{"compound": "AbA BcB AbA BcB AbA polytype of 5-layer MoS₂", "system": "atomic planes listed from the bottom, A/B/C for anions and a/b/c for cations", "method": "HSE06 on r2SCAN+rVV10 geometries", "remark": "not checked against measurements", "conduction band minimum relative to the vacuum above (at K) [eV]": -4.219, "share of the conduction band minimum on layer 1 from the bottom [%]": 0.00, "share of the conduction band minimum on layer 2 from the bottom [%]": 0.00, "share of the conduction band minimum on layer 3 from the bottom [%]": 100, "share of the conduction band minimum on layer 4 from the bottom [%]": 0.00, "share of the conduction band minimum on layer 5 from the bottom [%]": 0.00}
{"compound": "a 5-layer stack of WS2 in AbA BaB CbC BaB AbA stacking", "system": "sites lettered from the bottom, anions in capitals", "method": "r2SCAN+rVV10", "remark": "not checked against measurements", "conduction band minimum relative to the vacuum above (at 0.53 of the way from Γ to K) [eV]": -4.093, "share of the conduction band minimum on layer 1 from the bottom [%]": 9, "share of the conduction band minimum on layer 2 from the bottom [%]": 23, "share of the conduction band minimum on layer 3 from the bottom [%]": 37, "share of the conduction band minimum on layer 4 from the bottom [%]": 23, "share of the conduction band minimum on layer 5 from the bottom [%]": 9}
{"compound": "5-layer stack of WSe2 in AbA CaC AcA CaC AcA stacking", "system": "atomic planes listed from the bottom, A/B/C for anions and a/b/c for cations", "method": "rev-vdW-DF2 with spin-orbit coupling", "remark": "not checked against measurements", "conduction band minimum relative to the vacuum above (at 0.56 of the way from Γ to K) [eV]": -4.091, "share of the conduction band minimum on layer 1 from the bottom [%]": 10, "share of the conduction band minimum on layer 2 from the bottom [%]": 31, "share of the conduction band minimum on layer 3 from the bottom [%]": 22, "share of the conduction band minimum on layer 4 from the bottom [%]": 30, "share of the conduction band minimum on layer 5 from the bottom [%]": 7}
{"compound": "5-layer stack of BN in Ab Bc Ab Ca Ac stacking", "system": "atomic planes listed from the bottom, A/B/C for anions and a/b/c for cations", "method": "HSE06 on r2SCAN+rVV10 geometries", "remark": "not checked against measurements", "conduction band minimum relative to the vacuum above (at M) [eV]": -1.119, "share of the conduction band minimum on layer 1 from the bottom [%]": 7, "share of the conduction band minimum on layer 2 from the bottom [%]": 44, "share of the conduction band minimum on layer 3 from the bottom [%]": 28, "share of the conduction band minimum on layer 4 from the bottom [%]": 16, "share of the conduction band minimum on layer 5 from the bottom [%]": 4}